We ran HSE06 on r2SCAN+rVV10 geometries on La/W-codoped Hf$_{0.5}$Zr$_{0.5}$O$_2$ in the antipolar Pbca phase, 12.5 cation% La and 6.25 cation% W (stress-free, one quasi-random Hf13Zr13La4W2O64 cell) (remark: not checked against measurements) and found that its HOMO offset relative to the polar orthorhombic Pca2_1 phase, with levels aligned at the anions is 0.09 eV and its E$_{CBM}$ − E$_{CBM}$(polar Pca21 phase), aligned at the anions is -0.02 eV.

We ran r2SCAN on r2SCAN+rVV10 geometries on an F atom (bonded to C; F-C 1.37 Å; one of 4 alike) of intact adsorbed hexafluorobutadiene on bare (10$\bar{1}$0) face of GaN (coverage 1.01 per nm²) and found that its Bader charge on F in the ground state is -0.67 e, its QTAIM charge of F in the presence of the core hole, including the hole's charge is 0.04 e, its Bader electron gain ΔN of the adsorbate in response to core ionization (overestimates the transferred charge) is 0.36 and its peak-to-peak variation of the initial-state fluorine 1s shift among like atoms is 0.18 eV.

When the vacancy–Mg complex (V$_\text{Al}$–Mg$_\text{Al}$) in w-aluminum nitride (net spin 2 μB at charge -2 and 1 μB at charge -3) is calculated with DD-r2SCAN (remark: the pair isn't bound at some charges; such barriers missed their lab check, and real ones can be far lower), the activation barrier for capture of an electron at charge -2, Marcus model is 1.67 eV and the Marcus activation energy for hole capture by the defect in charge state -3 is 2.06 eV.

When a P substitutional on Zn in zinc blende ZnSe [F$\bar{4}$3m] (charge +1, no free-carrier scattering, 1e20 defects/cm³) is calculated with PBEsol (partly with r2SCAN force constants) + T-matrix and Boltzmann transport (remark: the same calculation in r2SCAN missed its lab check on dopants that give free carriers; the defect's scattering is probably a little low; from a small supercell, whose images affect the defect strongly), the κ$_L$ (300 K, defect IFC perturbation only) is 8.83 W m-1 K-1.

When the etch step *TiF2 + HF(g) → *TiF2-F + H (on 1 F) (HF splitting its H-F bond; once the site has reacted with 2 HF) on bare anatase TiO$_2$(001) surface (1.28 nm² cell) is calculated with r2SCAN+rVV10 (remark: other bonds change too; the product isn't quite the equation's; the surface is metastable, as it has a lower form), the change in zero-point energy from the separated reactants to the product is 0.07 eV.

We ran LDA on ZrO$_2$ (polar orthorhombic, No. 29) doped with Al and V on 3.12% and 3.12% of the cation sites respectively (stress-free, one quasi-random Zr30AlVO64 cell, uniform polarization reversal through the tetragonal structure) (remark: not checked against measurements) and found that its activation barrier for ferroelectric switching is 23.5 meV per formula unit, its E$_{reversed}$ − E$_{initial}$ (dopants fixed in place) is 3.2 meV per formula unit and its P$_s$ along c (ΔP/2) is 50.6 μC/cm².

We ran LDA on HfO$_2$ (polar orthorhombic, No. 29) doped with Al and Mo on 12.5% and 6.25% of the cation sites respectively (stress-free, one quasi-random Hf26Al4Mo2O64 cell, single domain, axis 1 the long one and 3 along the polarization as counted from fluorite) (remark: not checked against measurements) and found that its d33,f (clamped film, along c) is -5.81 pm/V.

We ran RPBE on r2SCAN geometries on the recoil ejection of InF from the surface of HF-dosed clean amorphous InGaZnO$_4$, 7.7 HF/nm² (kick along the outward normal to the group InF as a whole, which has 3 In-O and 2 In-F bonds to the surface and whose In lies 1.80 Å below the highest atom, 1.16 nm² cell at 0 K) (remark: not checked against measurements; a learned potential made the glass) and found that its E$_{removal}$ (neutral InF to infinite separation, unrelaxed) is 7.12 eV.

We ran RPBE//r2SCAN+rVV10 on the reaction SiH2Cl* → SiH2* + Cl* (decomposition of an adsorbed fragment; the group's Cl moves to a surface Si atom that is three or more bonds from its site, and its Si atom bonds to a surface Si atom that is two bonds from its site) at the two atoms of one dimer (Si-SiH2Cl and Si-Cl) on otherwise clean 2×1-reconstructed Si(001) with one C atom at the closest like top site that shares no bond with the site (2.36 nm² cell) (remark: not checked against measurements; the reference surface relaxed to a lower form) and found that its reaction energy to the product at the most stable site found is -0.51 eV.

We ran HISS on an ordinary Hf–O bond near the interface between the HfO$_2$ film and the Ge(001) surface (1.8 Å into the amorphous HfO2 from interface 1, the upper (001) face of Ge against HfO2, total charge 0, reaction: among the atoms of Hf-O + HF, a step that breaks O-Hf, O-Hf, O-Hf, O-Hf, Hf-O and O-H and forms O-Hf and O-H) (remark: one path at one site in one model; a more direct path may be much lower; not checked against measurements) and found that its transition-state energy, E$_{TS}$, with the bare neutral site and HF in the gas phase as the energy zero is 0.31 eV.

When the transition state of the gas-phase protolysis Si(CH3)2(NH2)2 + NH3 → Si(CH3)(NH2)3 + CH4 (singlet path) is calculated with ωB97X-D3(BJ), the distance between the Si and C atoms of the bond being broken is 2.43 Å, the Mayer bond index of the breaking Si···C bond is 0.53, the distance between the H and N atoms of the bond being broken is 1.16 Å, the Mayer bond index of the breaking H···N bond is 0.58, the forming Si–N bond length is 1.88 Å and the Mayer bond order of the forming Si-N bond is 0.70.

When a Cr interstitial defect in HZO [P$\bar{1}$] (an ordered alloy) is calculated with DD-RSH-CAM (remark: a lower state may be missing; this method missed its lab check on levels), the zero-phonon line for electron capture in charge state +3 is 3.79 eV, the lattice relaxation energy for electron capture by the +3 charge state is 1.71 eV, the mean phonon energy ħω for electron capture at q = +3 is 61 meV, the lower-bound estimate of the Huang–Rhys parameter S for electron trapping in charge state +3 is 28.3, the classical energy barrier to non-radiative electron capture by the defect in charge state +3 is 0.63 eV and the photoluminescence peak energy for radiative recombination of a conduction-band electron with the defect in charge state +3 is 2.08 eV.